First-principles data

r2SCAN+U predicts that tetragonal Mn2Ti3N5 (P4/mmm, No. 123) has a magnetic moment per atom of 0.20 μ_B/atom.
HSE06 predicts that anti-K2NiF4-type Ba4Sb2O has a calculated minimum direct band gap of 1.19 eV.
r2SCAN+U predicts that triclinic Li4Ni3Pd3Nb2O16 (P1, No. 1) has a maximum on-site magnetic moment of 1.68 Bohr magnetons, a magnetisation μ_0M of 0.00 T and an E(lowest non-FM order) − E(FM) of -1 meV per magnetic atom.
HSE06 gives monoclinic Cu2MgSiTe3S (Cm, No. 8) a calculated bandgap energy of 1.72 eV.
r2SCAN predicts that rhombohedral Ni4Pd3Cu (R-3m, No. 166) has a maximum on-site magnetic moment of 0.96 Bohr magnetons, a magnetisation μ_0M of 0.47 T, an abs((N_↑ − N_↓)/(N_↑ + N_↓)) at E_F of 57 % and an E(lowest non-FM order) − E(FM) of 47 meV per magnetic atom.
r2SCAN+U gives orthorhombic LiZn2CoMn2O8 (Cmc21, No. 36) a maximum on-site magnetic moment of 2.63 Bohr magnetons, a magnetisation μ_0M of 0.00 T and an E(lowest non-FM order) − E(FM) of -1 meV per magnetic atom.
PBEsol predicts that orthorhombic RbLuGeTeO7 (Ima2, No. 46) has a calculated bandgap energy of 1.66 eV.
r2SCAN gives orthorhombic BaFe2TeO6 (Cmc21, No. 36) an elastic shear modulus of 32 GPa and an elastic modulus of 84 GPa.